crystal; case; method; remark; result
a-Ga-Zn-O (cation ratio Ga:Zn = 1:5); Zn atom (bonded to 4 O at 1.96 to 2.09 Å), melt-quench model no. 7, without defects; r2SCAN with semicore states; "such values missed their lab check; a learned potential made the glass"; quadrupole coupling C_Q of ⁶⁷Zn 19.5 MHz
a-Ga-Zn-O (cation ratio Ga:Zn = 1:2); "Zn atom (bonded to 4 O; 1.65 Å from the defect) at an O vacancy (charge +2; the missing O was bonded to 1 Ga and 2 Zn; nearest metals Zn at 1.7 Å, Ga at 2.6 Å, Zn at 3.1 Å, Zn at 3.2 Å and Ga at 3.3 Å)"; r2SCAN; "such values missed their lab check; a learned potential made the glass"; "quadrupole coupling C_Q of ⁶⁷Zn -28.4 MHz; field-gradient asymmetry η 0.81"
amorphous InGaZnO4; "Zn atom (bonded to 5 O; 3.39 Å from the defect) at an O vacancy (charge +2; the missing O was bonded to 4 Zn; nearest metals Zn at 2.3 Å, Zn at 2.4 Å, Zn at 2.4 Å, Zn at 3.3 Å and Zn at 3.4 Å)"; LAK on r2SCAN geometries; "such values missed their lab check; a learned potential made the glass; the sign means little, as η is near 1"; quadrupole coupling C_Q of ⁶⁷Zn -13.9 MHz
non-crystalline In–Ga–Zn oxide with [In]:[Ga]:[Zn] = 1:3:6; Zn atom (bonded to 4 O at 1.96 to 2.04 Å), melt-quench model no. 6, without defects; r2SCAN with semicore states; "such values missed their lab check; a learned potential made the glass"; quadrupole coupling C_Q of ⁶⁷Zn 20.1 MHz
a-In-Zn-O (cation ratio In:Zn = 1:3); "Zn atom (bonded to 4 O; 3.05 Å from the defect) at interstitial H (charge +1; as a hydroxyl; nearest metals Zn at 2.4 Å, Zn at 2.5 Å, Zn at 2.7 Å, In at 2.8 Å and Zn at 3.0 Å)"; LAK on r2SCAN geometries; "such values missed their lab check; a learned potential made the glass"; quadrupole coupling C_Q of ⁶⁷Zn -15.9 MHz
amorphous In-Ga-Zn oxide (In:Ga:Zn = 2:1:3); Zn atom (bonded to 4 O at 1.94 to 2.02 Å), defect-free, quenched sample 5; LAK on r2SCAN geometries; "such values missed their lab check; a learned potential made the glass"; quadrupole coupling C_Q of ⁶⁷Zn -19.3 MHz
a-Ga-Zn-O (cation ratio Ga:Zn = 1:1); "Zn atom (bonded to 4 O; 3.98 Å from the defect) at an O vacancy holding one H (charge +1; as H on metal; the missing O was bonded to 1 Ga and 3 Zn; nearest metals Zn at 1.9 Å, Zn at 1.9 Å, Ga at 2.0 Å, Zn at 2.4 Å and Zn at 3.7 Å)"; HSE06 on r2SCAN geometries; "such values missed their lab check; a learned potential made the glass"; quadrupole coupling C_Q of ⁶⁷Zn 23.9 MHz
a-In-Zn-O (cation ratio In:Zn = 1:5); "Zn atom (bonded to 4 O and 1 H; to 4 O without the defect; 2.16 Å from the defect) at interstitial H (charge -1; as H on metal; nearest metals Zn at 1.6 Å, Zn at 1.8 Å, Zn at 2.2 Å, Zn at 3.3 Å and Zn at 3.3 Å)"; r2SCAN; "such values missed their lab check; a learned potential made the glass; usually not the lowest form at this charge; includes a lasting rearrangement of the glass"; "quadrupole coupling C_Q of ⁶⁷Zn 23.5 MHz; field-gradient asymmetry η 0.83"
amorphous In-Zn oxide (In:Zn = 1:2); "Zn atom (bonded to 4 O; 2.48 Å from the defect) at interstitial H (charge -1; as a hydroxyl; nearest metals Zn at 2.2 Å, Zn at 2.4 Å, Zn at 2.5 Å, Zn at 2.5 Å and Zn at 2.6 Å)"; r2SCAN; "such values missed their lab check; a learned potential made the glass; it may ionize in a larger cell; metals trap two of the electrons, and in HSE06 such forms are almost never as stable as charge +1; includes a lasting rearrangement of the glass"; "quadrupole coupling C_Q of ⁶⁷Zn -23.2 MHz; field-gradient asymmetry η 0.72"
amorphous In-Ga-Zn oxide (In:Ga:Zn = 1:1:2); "Zn atom (bonded to 4 O; 3.76 Å from the defect) at an O vacancy (charge 0; the missing O was bonded to 2 In, 1 Ga and 1 Zn; nearest metals Ga at 1.6 Å, In at 1.9 Å, Zn at 2.3 Å, In at 2.7 Å and Ga at 3.0 Å)"; r2SCAN; "such values missed their lab check; a learned potential made the glass; includes a lasting rearrangement of the glass"; "quadrupole coupling C_Q of ⁶⁷Zn -22.1 MHz; field-gradient asymmetry η 0.55"
amorphous In-Zn oxide (In:Zn = 2:1); "Zn atom (bonded to 4 O; 3.88 Å from the defect) at interstitial H (charge +1; as a hydroxyl; nearest metals In at 2.6 Å, In at 2.7 Å, In at 3.0 Å, In at 3.1 Å and In at 3.1 Å)"; r2SCAN; "such values missed their lab check; a learned potential made the glass; includes a lasting rearrangement of the glass"; "quadrupole coupling C_Q of ⁶⁷Zn -19.4 MHz; field-gradient asymmetry η 0.72"
non-crystalline In–Ga–Zn oxide with [In]:[Ga]:[Zn] = 1:1:4; "Zn atom (bonded to 4 O; 3.64 Å from the defect) (the higher in coupling of 2 such) at interstitial H (charge -1; as a hydroxyl; nearest metals Ga at 2.4 Å, Ga at 2.6 Å, Ga at 2.6 Å, Zn at 2.7 Å and Zn at 2.8 Å)"; r2SCAN; "such values missed their lab check; a learned potential made the glass; it may ionize in a larger cell; metals trap two of the electrons, and in HSE06 such forms are almost never as stable as charge +1; includes a lasting rearrangement of the glass; the sign means little, as η is near 1"; "quadrupole coupling C_Q of ⁶⁷Zn 27.1 MHz; field-gradient asymmetry η 0.92"
amorphous In-Ga-Zn oxide (In:Ga:Zn = 4:1:1); "Zn atom (bonded to 3 O; to 4 O without the defect; 1.69 Å from the defect) at an O vacancy (charge 0; the missing O was bonded to 2 In, 1 Ga and 1 Zn; nearest metals Zn at 1.7 Å, Ga at 1.7 Å, In at 2.4 Å, In at 2.4 Å and Ga at 3.3 Å)"; HSE06 on r2SCAN geometries; "such values missed their lab check; a learned potential made the glass; the sign means little, as η is near 1"; quadrupole coupling C_Q of ⁶⁷Zn 21.8 MHz
non-crystalline In–Ga–Zn oxide with [In]:[Ga]:[Zn] = 1:2:1; "Zn atom (neighbours O at 1.91, 1.94, 2.05 and 2.32 Å; nearest metal Ga at 3.00 Å; 2.55 Å from the defect) at an O vacancy (charge +2; the missing O was bonded to 1 In, 1 Ga and 1 Zn; nearest metals Zn at 2.5 Å, In at 2.8 Å, Ga at 2.9 Å, Ga at 3.2 Å and Zn at 3.3 Å)"; HSE06 on r2SCAN geometries; "such values missed their lab check; a learned potential made the glass"; "quadrupole coupling C_Q of ⁶⁷Zn 36.9 MHz; field-gradient asymmetry η 0.81"
a-In-Zn-O (cation ratio In:Zn = 5:1); "Zn atom (bonded to 4 O; 2.29 Å from the defect) at an O vacancy (charge +2; the missing O was bonded to 2 In and 2 Zn; nearest metals Zn at 2.3 Å, In at 2.4 Å, In at 2.4 Å, Zn at 2.7 Å and In at 3.8 Å)"; r2SCAN; "such values missed their lab check; a learned potential made the glass"; "quadrupole coupling C_Q of ⁶⁷Zn 38.7 MHz; field-gradient asymmetry η 0.18"
amorphous Ga-Zn oxide (Ga:Zn = 2:1); "Zn atom (bonded to 5 O; 3.50 Å from the defect) at interstitial H (charge -1; as H on metal; nearest metals Ga at 1.7 Å, Zn at 1.8 Å, Ga at 2.2 Å, Zn at 3.0 Å and Ga at 3.1 Å)"; LAK on r2SCAN geometries; "such values missed their lab check; a learned potential made the glass; usually not the lowest form at this charge"; quadrupole coupling C_Q of ⁶⁷Zn 23.6 MHz
non-crystalline In–Ga–Zn oxide with [In]:[Ga]:[Zn] = 1:4:1; "Zn atom (bonded to 4 O; 4.00 Å from the defect) at interstitial H (charge -1; as H on metal; nearest metals Ga at 1.6 Å, Ga at 2.1 Å, In at 3.1 Å, Ga at 3.3 Å and Ga at 3.4 Å)"; LAK on r2SCAN geometries; "such values missed their lab check; a learned potential made the glass; usually not the lowest form at this charge; includes a lasting rearrangement of the glass"; quadrupole coupling C_Q of ⁶⁷Zn 29.7 MHz
a-In-Zn-O (cation ratio In:Zn = 1:1); Zn atom (bonded to 4 O at 1.91 to 2.10 Å), melt-quench model no. 7, without defects; LAK on r2SCAN geometries; "such values missed their lab check; a learned potential made the glass"; quadrupole coupling C_Q of ⁶⁷Zn 25.3 MHz
non-crystalline In–Ga–Zn oxide with [In]:[Ga]:[Zn] = 3:1:1; "Zn atom (bonded to 4 O; to 5 O without the defect; 2.99 Å from the defect) at an O vacancy holding one H (charge -1; as H on metal; the missing O was bonded to 2 In and 2 Zn; nearest metals Zn at 1.9 Å, In at 2.2 Å, In at 2.3 Å, Zn at 2.3 Å and Zn at 3.0 Å)"; HSE06 on r2SCAN geometries; "such values missed their lab check; a learned potential made the glass; it may ionize in a larger cell; metals trap two of the electrons, and in HSE06 such forms are almost never as stable as charge +1"; quadrupole coupling C_Q of ⁶⁷Zn -18.6 MHz